First-principles data

CuSiF6·4H2O (P2_1/c, No. 14)
functional: r2SCAN+U+rVV10
Bader partial charge averaged over Cu sites: 1.38 e
Bader partial charge averaged over H sites: 0.65 e
Bader partial charge averaged over Si sites: 3.41 e
Bader partial charge averaged over O sites: -1.21 e
Bader partial charge averaged over F sites: -0.86 e

La4Y3ScS8 (R-3m, No. 166)
functional: DFT (r2SCAN)
Bader partial charge averaged over La sites: 1.46 e
Bader partial charge averaged over Y sites: 1.81 e
Bader partial charge averaged over Sc sites: 1.68 e
Bader partial charge averaged over S sites: -1.62 e

MoFe14Al (Cmmm, No. 65)
functional: DFT (r2SCAN)
Bader partial charge averaged over Mo sites: 0.15 e
Bader partial charge averaged over Fe sites: -0.11 e
Bader partial charge averaged over Al sites: 1.36 e

CuZnCoF6 (C2/c, No. 15)
functional: r2SCAN+U
Bader partial charge averaged over Cu sites: 1.44 e
Bader partial charge averaged over Zn sites: 1.52 e
Bader partial charge averaged over Co sites: 1.55 e
Bader partial charge averaged over F sites: -0.75 e

Pd3ZnSb8 (R-3)
functional: DFT (r2SCAN)
Bader partial charge averaged over Pd sites: -0.54 e
Bader partial charge averaged over Zn sites: 0.16 e
Bader partial charge averaged over Sb sites: 0.18 e

YAu3 (Pmmn, No. 59)
functional: DFT (r2SCAN)
Bader partial charge averaged over Y sites: 1.85 e
Bader partial charge averaged over Au sites: -0.62 e

CuBi (Pmma, No. 51)
functional: r2SCAN+rVV10
Bader partial charge averaged over Cu sites: -0.08 e
Bader partial charge averaged over Bi sites: 0.08 e

Sc8Ge3SbTe4 (R-3m)
functional: DFT (r2SCAN)
Bader partial charge averaged over Sc sites: 1.60 e
Bader partial charge averaged over Ge sites: -1.94 e
Bader partial charge averaged over Sb sites: -1.65 e
Bader partial charge averaged over Te sites: -1.33 e

Cd5Te4Se (P3m1, No. 156)
functional: r2SCAN+rVV10
Bader partial charge averaged over Cd sites: 0.65 e
Bader partial charge averaged over Te sites: -0.61 e
Bader partial charge averaged over Se sites: -0.82 e

CaPdAg4 (F-43m, No. 216)
functional: DFT (r2SCAN)
Bader partial charge averaged over Ca sites: 1.43 e
Bader partial charge averaged over Pd sites: -0.54 e
Bader partial charge averaged over Ag sites: -0.22 e

BaPtAg2 (R3m, No. 160)
functional: DFT (r2SCAN)
Bader partial charge averaged over Ba sites: 1.32 e
Bader partial charge averaged over Pt sites: -0.94 e
Bader partial charge averaged over Ag sites: -0.19 e

C15H14O5 (P-1, No. 2)
functional: r2SCAN+rVV10
Bader partial charge averaged over C sites: 0.30 e
Bader partial charge averaged over H sites: 0.10 e
Bader partial charge averaged over O sites: -1.19 e

Y3Co2Si7 (Cmmm)
functional: DFT (r2SCAN)
Bader partial charge averaged over Y sites: 1.62 e
Bader partial charge averaged over Co sites: -1.11 e
Bader partial charge averaged over Si sites: -0.38 e

LuPSe4 (P-1, No. 2)
functional: r2SCAN+rVV10
Bader partial charge averaged over Lu sites: 1.92 e
Bader partial charge averaged over P sites: 0.51 e
Bader partial charge averaged over Se sites: -0.61 e

Sr2Y3Sn4 (P2_1/c, No. 14)
functional: DFT (r2SCAN)
Bader partial charge averaged over Sr sites: 1.34 e
Bader partial charge averaged over Y sites: 1.54 e
Bader partial charge averaged over Sn sites: -1.83 e

NiCu5Al2 (P4/mmm, No. 123)
functional: DFT (r2SCAN)
Bader partial charge averaged over Ni sites: -0.81 e
Bader partial charge averaged over Cu sites: -0.53 e
Bader partial charge averaged over Al sites: 1.73 e

C4H12AgNSe5 (Cc, No. 9)
functional: r2SCAN+rVV10
Bader partial charge averaged over Ag sites: 0.31 e
Bader partial charge averaged over C sites: 0.22 e
Bader partial charge averaged over N sites: -1.06 e
Bader partial charge averaged over H sites: 0.08 e
Bader partial charge averaged over Se sites: -0.21 e

Nb2Mn3Ga (C2, No. 5)
functional: DFT (r2SCAN)
Bader partial charge averaged over Nb sites: 0.62 e
Bader partial charge averaged over Mn sites: -0.20 e
Bader partial charge averaged over Ga sites: -0.63 e

RbNa2NpO5 (Immm, No. 71)
functional: DFT (r2SCAN)
Bader partial charge averaged over Rb sites: 0.87 e
Bader partial charge averaged over Na sites: 0.89 e
Bader partial charge averaged over Np sites: 2.88 e
Bader partial charge averaged over O sites: -1.10 e

Ta3NbIn2C2 (P3m1)
functional: DFT (r2SCAN)
Bader partial charge averaged over Ta sites: 1.27 e
Bader partial charge averaged over Nb sites: 1.19 e
Bader partial charge averaged over In sites: -0.50 e
Bader partial charge averaged over C sites: -2.00 e

4H-zinc(II) selenide
functional: DFT (r2SCAN)
Bader partial charge averaged over Zn sites: 0.84 e
Bader partial charge averaged over Se sites: -0.84 e

Fr3AmF8 (I4/mmm, No. 139)
functional: DFT (r2SCAN)
Bader partial charge averaged over Fr sites: 0.95 e
Bader partial charge averaged over Am sites: 2.86 e
Bader partial charge averaged over F sites: -0.72 e

NaCrHfS4 (P2/m, No. 10)
functional: DFT (r2SCAN)
Bader partial charge averaged over Na sites: 0.87 e
Bader partial charge averaged over Cr sites: 1.41 e
Bader partial charge averaged over Hf sites: 2.27 e
Bader partial charge averaged over S sites: -1.14 e

Ti3Cu3N (Fd-3m, No. 227)
functional: DFT (r2SCAN)
Bader partial charge averaged over Ti sites: 1.39 e
Bader partial charge averaged over Cu sites: -0.74 e
Bader partial charge averaged over N sites: -1.93 e

CsScCl3 (P6_3/mmc, No. 194)
functional: r2SCAN+rVV10
Bader partial charge averaged over Cs sites: 0.88 e
Bader partial charge averaged over Sc sites: 1.54 e
Bader partial charge averaged over Cl sites: -0.81 e

La2Au3GaAl4 (P-4m2, No. 115)
functional: DFT (r2SCAN)
Bader partial charge averaged over La sites: 1.55 e
Bader partial charge averaged over Au sites: -2.68 e
Bader partial charge averaged over Ga sites: -1.02 e
Bader partial charge averaged over Al sites: 1.49 e

Zr5SbAs2 (I4/mcm, No. 140)
functional: DFT (r2SCAN)
Bader partial charge averaged over Zr sites: 1.05 e
Bader partial charge averaged over Sb sites: -1.85 e
Bader partial charge averaged over As sites: -1.71 e

Fe5P6TeO24 (P1, No. 1)
functional: r2SCAN+U
Bader partial charge averaged over Fe sites: 1.88 e
Bader partial charge averaged over P sites: 3.89 e
Bader partial charge averaged over Te sites: 2.88 e
Bader partial charge averaged over O sites: -1.49 e

Ca2Zn4AlGe3 (P-4m2, No. 115)
functional: DFT (r2SCAN)
Bader partial charge averaged over Ca sites: 1.41 e
Bader partial charge averaged over Zn sites: -0.19 e
Bader partial charge averaged over Al sites: 0.76 e
Bader partial charge averaged over Ge sites: -0.94 e

Ca2Pt6B (Fm-3m, No. 225)
functional: DFT (r2SCAN)
Bader partial charge averaged over Ca sites: 1.37 e
Bader partial charge averaged over Pt sites: -0.52 e
Bader partial charge averaged over B sites: 0.40 e

Ca2CuSn3 (Pmm2, No. 25)
functional: DFT (r2SCAN)
Bader partial charge averaged over Ca sites: 1.42 e
Bader partial charge averaged over Cu sites: -0.53 e
Bader partial charge averaged over Sn sites: -0.77 e

Ti6MoBi2 (P-62m, No. 189)
functional: DFT (r2SCAN)
Bader partial charge averaged over Ti sites: 0.96 e
Bader partial charge averaged over Mo sites: -2.47 e
Bader partial charge averaged over Bi sites: -1.63 e